Task: estimate the r2SCAN+rVV10 result for the reaction Si-O + HBr → Si-Br + H-O of one molecule with one Si-O bond in amorphous carbon-doped silicon oxide (SiCOH) with a methyl/Si molar ratio of two thirds (represented by Si27C18O45H54) (for one representative 1.62 Å Si–O bond, attacked Si coordinated by 3 O and 1 C, leaving O by 2 Si, Si–O–Si angle 150°) (remark: the glass is a bond-switching model).
Answer: ΔZPE of the pre-reaction complex (vs. free molecule + bare glass) 0.04 eV and zero-point energy correction to the reaction energy (relative to the free gas and the empty glass) 0.14 eV